Simulation summary

When a Sn-for-Hf substitution neighboring an In-for-Hf substitution in monoclinic hafnium(IV) oxide [P21/c] (charge 0, spin 1/2, about C1 symmetry, nucleus: Hf with 7 O at 2.04 to 2.22 Å, 2.22 Å from the atom with the most spin) is calculated with HSE (remark: a lower, rearranged state exists; the isotropic part lacks core polarization), the isotropic hyperfine coupling constant of ¹⁷⁷Hf is -15.2 MHz and the dipolar ¹⁷⁷Hf hyperfine coupling constant T (A∥ = a_iso + 2T) is -0.71 MHz.

We ran HSE on a Cu-for-Hf substitution in zircon-type hafnium(IV) silicate (charge -2, spin 1/2, about C2v symmetry, nucleus: Hf with 8 O at 2.01 to 2.30 Å, 3.57 Å from the atom with the most spin, mean of 2 alike) (remark: hardly checked against measurements for such a metal; the isotropic part lacks core polarization) and found that its isotropic hyperfine coupling constant of ¹⁷⁷Hf is -1.21 MHz and its dipolar ¹⁷⁷Hf hyperfine coupling constant T (A∥ = a_iso + 2T) is 0.05 MHz.

We ran DD-PBE0 on HSE06 geometries on a Ta-for-Zr substitution neighboring a Hf-for-Zr substitution in m-zirconium(IV) oxide (charge 0, spin 1/2, about C1 symmetry, nucleus: Hf with 7 O at 2.05 to 2.26 Å, part of the defect, 3.45 Å from the atom with the most spin) (remark: hardly checked against measurements for such a metal; the isotropic part lacks core polarization) and found that its isotropic hyperfine coupling constant of ¹⁷⁷Hf is 0.96 MHz and its dipolar ¹⁷⁷Hf hyperfine coupling constant T (A∥ = a_iso + 2T) is -0.09 MHz.

When a missing O atom neighboring a Hf-for-Ge substitution in α-quartz germanium(IV) oxide (charge +1, spin 1/2, about C1 symmetry, nucleus: Hf with 5 O at 1.88 to 2.40 Å, part of the defect, 4.49 Å from the atom with the most spin) is calculated with DD-PBE0 on HSE06 geometries (remark: this charge is never the stable one; the isotropic part lacks core polarization), the isotropic hyperfine coupling constant of ¹⁷⁷Hf is -0.03 MHz and the dipolar ¹⁷⁷Hf hyperfine coupling constant T (A∥ = a_iso + 2T) is 0.02 MHz.

We ran r2SCAN on HSE06 geometries on a Hf-for-Al substitution neighboring a Ge-for-Al substitution in α-aluminum(III) oxide [R-3c] (charge +1, spin 1/2, about C3 symmetry, nucleus: Hf with 6 O at 2.03 to 2.06 Å, part of the defect, 2.78 Å from the atom with the most spin) (remark: this charge is never the stable one; the isotropic part lacks core polarization) and found that its isotropic hyperfine coupling constant of ¹⁷⁷Hf is -18.7 MHz and its dipolar ¹⁷⁷Hf hyperfine coupling constant T (A∥ = a_iso + 2T) is 0.50 MHz.

We ran PBEsol on HSE06 geometries on a Ta-for-Hf substitution in hafnium zirconate [Pc] (polar orthorhombic phase, Hf and Zr in alternate (001) planes, charge -1, spin 1, about C1 symmetry, nucleus: Hf with 7 O at 2.05 to 2.27 Å, 3.53 Å from the atom with the most spin) (remark: hardly checked against measurements for such a metal; the isotropic part lacks core polarization) and found that its isotropic hyperfine coupling constant of ¹⁷⁷Hf is 5.63 MHz and its dipolar ¹⁷⁷Hf hyperfine coupling constant T (A∥ = a_iso + 2T) is 0.27 MHz.

We ran r2SCAN on HSE06 geometries on a Hf-for-La substitution neighboring a F-for-O substitution in A-lanthanum sesquioxide (charge -1, spin 1/2, on the O site with 6 La at a mean 2.73 Å, about C1 symmetry, nucleus: Hf with 5 O at 2.04 to 2.13 Å, part of the defect, 4.2 Å from the atom with the most spin) (remark: the cell is far too small for this state; the isotropic part lacks core polarization) and found that its isotropic hyperfine coupling constant of ¹⁷⁷Hf is 0.70 MHz and its dipolar ¹⁷⁷Hf hyperfine coupling constant T (A∥ = a_iso + 2T) is 1.27 MHz.